Calculated properties

r²SCAN+rVV10 gives monoclinic lanthanum copper tin oxide La2CuSnO6 in P21/c a site magnetic moment (max.) of 0.54 μ_B, a saturation magnetic polarisation J_s of 0.00 T and an energy by which FM order is favored over the best competing order of -110 meV per magnetic atom. r²SCAN gives Eu2MgF6 in I4/mmm a mean atomic volume of 13 Å³ per atom.